* BeCu2PbSe4 (space group #42): HSE06 calculated bandgap energy 0.0 eV
* FrCs2Ag3Sb2 (space group #166): HSE06 calculated bandgap energy 1.9 eV